Simulation summary

We ran r2SCAN meta-GGA on Si incorporated on the Ga sublattice (Si$_{\mathrm{Ga}}$) (9-fold site) in Ga$_{4}$Nb$_{5}$ in P6$_{3}$/mcm, no. 193 (1 out of 16) and found that its DOS within ~0.4 eV of E$_{F}$ is 0.437 states/eV per atom. When a neutral Ag-on-Se antisite (next to 1 Ag and 3 Mo) in Mo6AgSe8 in R-3 (30-atom cell) is calculated with DFT (PBEsol), the DOS within ~0.4 eV of E$_{F}$ is 0.552 states/eV per atom. We ran vdW-DF2 on Sc4CoZnGa2 in R-3m and found that its DOS within ~0.4 eV of E$_{F}$ is 0.623 states/eV per atom, its electron spin polarization in an energy window around E$_{F}$ is 4.87 % and its largest atomic spin magnetic moment is 1.073 μB. When a neutral Y vacancy defect (Vac$_{\mathrm{Y}}$) in ZnPt$_{2}$Y in P4/mmm, no. 123 (supercell of 32 atoms) is calculated with HSE06 hybrid DFT, the DOS within ~0.4 eV of E$_{F}$ is 0.248 states/eV per atom. We ran OFR2 on Ga$_{5}$Hf$_{2}$ in P4/mbm, no. 127 and found that its DOS within ~0.4 eV of E$_{F}$ is 0.478 states/eV per atom. We ran vdW-DF2 on a neutral N vacancy (next to 2 Ti and 4 Zr) in ZrTi2N3 in I4/mmm (30-atom cell) and found that its DOS within ~0.4 eV of E$_{F}$ is 0.450 states/eV per atom. When NiRu$_{3}$Zr$_{2}$Ge$_{3}$ in Amm2, no. 38 is calculated with DFT (PBEsol), the DOS within ~0.4 eV of E$_{F}$ is 0.653 states/eV per atom, the VRH shear modulus G is 63.73 GPa, the E$_{Hill}$ is 172.6 GPa, the highest phonon frequency at q = 0 for the cell used in the calculation is 299.7 cm⁻¹, the ν$_{H}$ is 0.354 and the isotropic aggregate V$_{P}$ is 5.542 km s⁻¹. We ran HISS on CuSbSnS$_{4}$ in Imma, no. 74 and found that its DOS within ~0.4 eV of E$_{F}$ is 0.058 states/eV per atom. When a neutral Li-on-Pb antisite in β-LiPb in Pm-3m (32-atom cell) is calculated with PBEsol+SOC, the DOS within ~0.4 eV of E$_{F}$ is 0.352 states/eV per atom. We ran r2SCAN meta-GGA on a neutral Ge vacancy (site 4 of 4) in Rh3IrGe4 in Pm (32-atom cell) and found that its DOS within ~0.4 eV of E$_{F}$ is 0.480 states/eV per atom. When a neutral Ge-on-As antisite in SrRh6GeAs3 in P-6m2 (33-atom cell) is calculated with HSE06 hybrid DFT, the DOS within ~0.4 eV of E$_{F}$ is 0.338 states/eV per atom. We ran r2SCAN+SOC on a neutral Cu-on-Ge antisite (Cu$_{\mathrm{Ge}}$) in Cu$_{2}$GeSTe$_{2}$ in Cm, no. 8 (supercell of 30 atoms) and found that its DOS within ~0.4 eV of E$_{F}$ is 0.426 states/eV per atom. We ran TM on Co$_{7}$Fe$_{6}$Mn in P2/m, no. 10 and found that its DOS within ~0.4 eV of E$_{F}$ is 0.808 states/eV per atom, its electron spin polarization in an energy window around E$_{F}$ is -36.48 % and its largest atomic spin magnetic moment is 2.572 μB. When ReMoS$_{3}$Se in P2/m, no. 10 is calculated with r2SCAN meta-GGA, the DOS within ~0.4 eV of E$_{F}$ is 0.413 states/eV per atom. We ran HSE06 hybrid DFT on a neutral Y vacancy in YZn6Ga2 in P4/mmm (36-atom cell) (remark: doubtful) and found that its DOS within ~0.4 eV of E$_{F}$ is 0.220 states/eV per atom. We ran HSEsol on Ag incorporated on the Rh sublattice (Ag$_{\mathrm{Rh}}$) (next to 8 Ti) in Rh$_{2}$MoTi$_{3}$ in P$\bar{3}$m1, no. 164 (1 out of 12) and found that its DOS within ~0.4 eV of E$_{F}$ is 0.360 states/eV per atom. We ran DFT-LDA on Rh substituting for Co in MnCoGe in P63/mmc (1 in 12) and found that its DOS within ~0.4 eV of E$_{F}$ is 0.859 states/eV per atom, its electron spin polarization in an energy window around E$_{F}$ is -14.42 %, its net spin magnetic moment per cell is 31.82 μB and its largest atomic spin magnetic moment is 2.330 μB. We ran AM05 on O incorporated on the N sublattice (O$_{\mathrm{N}}$) in ZnTi$_{3}$N in P6$_{3}$/mmc, no. 194 (1 out of 6) and found that its DOS within ~0.4 eV of E$_{F}$ is 0.492 states/eV per atom. We ran vdW-DF-cx on S incorporated on the N sublattice (S$_{\mathrm{N}}$) (next to 1 Cr, 1 Ti and 4 W) in Cr$_{2}$WTiN$_{2}$ in P4mm, no. 99 (1 out of 8) and found that its DOS within ~0.4 eV of E$_{F}$ is 0.513 states/eV per atom. When S incorporated on the O sublattice (S$_{\mathrm{O}}$) (3-fold site) in orthorhombic CuSrO$_{2}$ (1 out of 16) is calculated with HISS, the DOS within ~0.4 eV of E$_{F}$ is 0.093 states/eV per atom. We ran SOGGA on N incorporated on the C sublattice (N$_{\mathrm{C}}$) (next to 4 Si) in ordered Ge$_{0.5}$SiSn$_{0.5}$C in Pmm2, no. 25 (1 out of 8) and found that its DOS within ~0.4 eV of E$_{F}$ is 0.192 states/eV per atom. When CaPtGa6 in P4/mmm is calculated with HSE06 hybrid DFT, the DOS within ~0.4 eV of E$_{F}$ is 0.248 states/eV per atom. When WBe$_{12}$ in I4/mmm, no. 139 is calculated with r2SCAN meta-GGA, the DOS within ~0.4 eV of E$_{F}$ is 0.136 states/eV per atom. We ran AM05 on P incorporated on the As sublattice (P$_{\mathrm{As}}$) (site 2 of 4) in Mn$_{4}$As$_{6}$S$_{3}$ in R3m, no. 160 (1 out of 12) (remark: doubtful: the average over energy may be far from the value at the Fermi level itself, and can even change the other way) and found that its DOS within ~0.4 eV of E$_{F}$ is 0.296 states/eV per atom.